{"compound": "4H-carborundum", "system": "boron–boron complex (BC–BSi), 4H, q = -1, Cs symmetry", "method": "RPBE at r²SCAN's lattice", "⟨d(B–C)⟩ over 3 C neighbours of the defect B closest to C [Å]": 1.699, "⟨d(B–Si)⟩ over 3 Si neighbours of the defect B closest to Si [Å]": 1.937}
{"compound": "Ge-O bond breaking in the cluster Ge(GeH3)3-OGeH3, modelling the native oxide of germanium, by HCl in aqueous solution", "system": "with 3 extra water molecules treated explicitly, 1 mol L⁻¹ preassembled etchant, via an associative pathway", "method": "LC-ωPBE-D3(BJ)/SMD//B3LYP-D4", "remark": "this method missed its lab check; no saddle was found, so a constrained structure stands in for it", "G_rel of the 1st TS (forming Ge–Cl bond, 25 °C, zero at separated reactants) [kJ mol⁻¹]": 26.2, "free energy of the second transition state (Ge–O bond breaking) relative to the isolated reactants at 25 °C [kJ mol⁻¹]": -7.7}
{"compound": "glassy Y2Si2O7", "system": "one Kr atom, at one cell's bottleneck, in a ring of 4 Y, 3 Si and 7 O atoms, centred 0.24 Å from the nearest atom of the undisturbed glass, closest contact Kr to O 2.57 Å, at the transition state", "method": "r²SCAN+rVV10", "remark": "a learned potential made the glass; bonds of the glass change; a lower path may be missing", "Bader topological charge of Kr [e]": 0.01, "maximum atomic displacement of the glass [Å]": 2.60, "glass deformation energy E_def [eV]": 3.55, "residual E_strain (gas removed) [eV]": 2.12}
{"compound": "O_i near the amorphous SiO2/amorphous InGaZnO4 interface, model 2", "system": "depth 1.1 Å in amorphous SiO2 measured from interface 2, bonds to 1 In and 1 O in the +1 charge state and to 3 In in the -2 state, Fermi energy at the VBM of a-InGaZnO4, referenced to molecular O2", "method": "r2SCAN", "remark": "one site in one model; its depth differs with its charge; not checked against measurements", "E_form(q = +1) [eV]": 0.88}